Calculated properties

Q: What does HSE06-D3(BJ) on r2SCAN+rVV10 geometries give for an AbC BcA-stacked parallel MgBr2-on-SnSe2 heterobilayer (stacking sequence read from the bottom up, capital letters denote anions, lattice-matched by strain) (remark: not checked against measurements; sensitive to the layer spacing, which this method didn't relax)?
A: The relative stacking energy (AbC AbC taken as zero) is 5.89 meV per unit cell.

Q: What does HSE06-D3(BJ) on r2SCAN+rVV10 geometries give for SnSSe on HfSe2 with the Se plane at the interface (Se-Sn-S upward), midway between AbC AbC and AbC BcA stacking (stacking sequence read from the bottom up, capital letters denote anions, lattice-matched by strain) (remark: not checked against measurements; sensitive to the layer spacing, which this method didn't relax)?
A: The relative stacking energy (AbC AbC taken as zero) is 33.59 meV per unit cell.

Task: estimate the r2SCAN+rVV10 result for a bilayer of HfSSe (S-Hf-Se from the bottom) on HfSe2 with its upper layer shifted 5/6 of the cell's long diagonal from AbC CaB stacking (sites lettered from the bottom, anions in capitals, strained to a common lattice, AbC AbC is at 1/3) (remark: not checked against measurements).
Answer: relative stacking energy (AbC AbC taken as zero) 52.87 meV per unit cell, d_int (distance between the layers' facing atomic planes) 3.453 Å and out-of-plane potential difference (top minus bottom, in vacuum) -66.8 mV

Q: What does r2SCAN+rVV10 give for a parallel bilayer of CdCl2 on HfSe2 with its upper layer shifted 5/12 of the cell's long diagonal from AbC CaB stacking (commensurate cell strained to a common lattice, A/B/C lettering from the lowest plane up, upper case for anions, AbC AbC at a shift of 1/3) (remark: not checked against measurements)?
A: The relative stacking energy (AbC AbC taken as zero) is 8.61 meV per unit cell, the d_int (distance between the layers' facing atomic planes) is 3.164 Å and the out-of-plane potential difference (top minus bottom, in vacuum) is 60.7 mV.

Task: estimate the HSE06-D3(BJ) on r2SCAN+rVV10 geometries result for monolayer HfSSe on monolayer SnS2, Se-Hf-S from the bottom, in AbC BcA stacking (stacking sequence read from the bottom up, capital letters denote anions, lattice-matched by strain) (remark: not checked against measurements; sensitive to the layer spacing, which this method didn't relax).
Answer: relative stacking energy (AbC AbC taken as zero) 20.58 meV per unit cell

Q: What does rev-vdW-DF2 give for parallel CdI2-type CaBr2 bilayer, AbC BcA stacking (sites lettered from the bottom, anions in capitals) (stacking listed bottom to top, anions in uppercase) (remark: not checked against measurements; sensitive to the choice of valence shells)?
A: The relative stacking energy (AbC AbC taken as zero) is -0.54 meV per unit cell and the d_int (distance between the layers' facing atomic planes) is 3.155 Å.